Compound	System	Method	Remark	Result
interstitial O near the interface of amorphous Al2O3 on amorphous InGaZn4O7	5.4 Å into the amorphous Al2O3 from interface 2, bonded to 1 O at charge +2, bonded to 4 Al at charge -2	HISS	one site in one model; a metastable level in HSE06; the same calculation in HSE06 missed its lab check	(+2/+1) charge transition level above the VBM of amorphous InGaZn4O7 1.37 eV
Zn vacancy containing 2 extra H near the interface of an amorphous HfO2 film on amorphous InGaZn4O7	2.2 Å deep in a-InGaZn4O7, measured from interface 1	TASK	one site in one model; one charge is only metastable; the glass itself may hold the carrier; the passivant doesn't stay bonded at the defect; the defect moves or rebonds away from this site; includes a wider rearrangement of the stack; the same calculation in HSE06 missed its lab check	(+4/+3) charge transition level above the VBM of amorphous InGaZn4O7 -0.80 eV